Compound, Space group, System, measured, Theory, Remark, Heat of formation [eV/atom]
tetragonal Mn₄Fe₂Pd₂Co₃Ni, "I4mm, No. 107", -, -, SevenNet-l3i5 (machine-learned potential), doubtful: it relaxed to a cell whose proportions differ from the given one's by over 8%, -0.06
tetragonal RbCaCl₃, "P4/mbm, No. 127", -, -, r²SCAN, -, -2.56
monoclinic Y₂O₃, -, -, "Y2O3 (C-type, Ia-3): formation enthalpy -1905 kJ/mol", SevenNet-0 (machine-learned potential), -, -3.54
orthorhombic CaMgB₈, "Pmn2₁, No. 31", -, -, r²SCAN, -, -0.26
trigonal Hf₂Pd₃In, "P-3m1, No. 164", -, -, WC, doubtful: it includes the strain energy of another functional's geometry, -0.69
tetragonal LaAuAl₃Ga₃, "P4mm, No. 99", -, -, HSE06, doubtful: it includes the strain energy of another functional's geometry, -0.48
TaSn2, P6422, -, -, HSE06, doubtful: it includes the strain energy of another functional's geometry, 0.06
BaPdIn, C2/m, -, -, r2SCAN+rVV10, -, -0.68
hexagonal CaPtGa, "P-6m2, No. 187", -, -, r2SCAN+SOC, doubtful: it includes the strain energy of another functional's geometry, -0.89
hexagonal ScVB₄, "P6/mmm, No. 191", -, -, r²SCAN, -, -0.89
tetragonal La₄CuZn, "P4/mmm, No. 123", -, -, vdW-DF3-opt1, doubtful: it includes the strain energy of another functional's geometry, -0.11
orthorhombic CaZnSe₂, "Cmmm, No. 65", -, -, PBEsol, -, -1.11
Cs2ThH2S4, P-1, -, -, optPBE-vdW, doubtful: it includes the strain energy of another functional's geometry, -1.35
cubic FeRhCoGa, "F-43m, No. 216", -, -, PBEsol, -, -0.29
BaPdSi3, I4mm, -, -, r²SCAN, -, -0.50
tetragonal ZrNbSn, "I4/mmm, No. 139", -, -, PBEsol, -, -0.46
orthorhombic Nb₃WMo₂, "Imma, No. 74", -, -, PBEsol, -, -0.10
hexagonal TiNb₂Zn₆, "P6/mmm, No. 191", -, -, r²SCAN, -, -0.13
Hf2Zr3Se4Te6, Cm, "sheet, 1 layer", -, vdW-DF3-opt2, doubtful: it includes the strain energy of another functional's geometry, -0.96
K4ZnCdPbSn, Cm, -, -, PBEsol+D3, doubtful: it includes the strain energy of another functional's geometry, -0.15
orthorhombic Sr₂MgSb₂, "Cmc2₁, No. 36", -, -, revTPSS, doubtful: it includes the strain energy of another functional's geometry, -0.98
tetragonal Cd₄S₂TeSe, "I-4, No. 82", -, -, revTPSS, doubtful: it includes the strain energy of another functional's geometry, -0.50
triclinic In₂Sb₂Se₃Te₃, "P1, No. 1", "2D sheet, 1 monolayer", -, rVV10, -, -0.18
cubic Co₄Al₃Ga₅, "P-43m, No. 215", -, -, SCAN, doubtful: it includes the strain energy of another functional's geometry, -0.20